| Formula | Symmetry | Case | Method | Result |
|---|---|---|---|---|
| MoPd2Cu | Fmmm | - | r2SCAN meta-GGA | density 10.94 g/cm³; mean distance to the nearest neighbour 2.685 Å; lattice constant a 5.370 Å; lattice constant b 5.372 Å; lattice constant c 7.834 Å; mean distance from the Mo site to its 12 nearest neighbours 2.714 Å |
| C5H10CdN4O4S2 | P212121 | at 6 GPa | HSE06+D3(BJ) | calculated smallest direct gap 5.289 eV |
| CrB-type scandium monosilicide | Cmcm, orthorhombic | - | vdW-DF3-opt1 | density of states within about 0.2 eV of the Fermi level 0.543 states/eV per atom; mean Fermi velocity 4.120 10⁵ m/s |
| PdCuAsO | P4/nmm, tetragonal | (001)-plane biaxial strain: +0.75% | DFT (PBEsol) | density of states within about 0.2 eV of the Fermi level 0.525 states/eV per atom; energy relative to the unstrained cell 0.936 meV/atom; mean in-plane stress, positive in tension 1.514 GPa |
| TiMo$_2$Se$_2$Te$_4$ | P-6m2, hexagonal | - | r²SCAN+rVV10 | volume 25.4 Å³ per atom |
| Ti$_4$GaC$_2$O | P-6m2, hexagonal | - | HSE06 hybrid DFT | bulk modulus 191 GPa |
| In$_7$As$_4$Sb$_3$ | R3, rhombohedral | - | HSE06 hybrid DFT | calculated band gap 0.30 eV |
| Zr$_2$Pd$_2$InP | I-42d, tetragonal | - | r2SCAN meta-GGA | volume 19.8 Å³ per atom |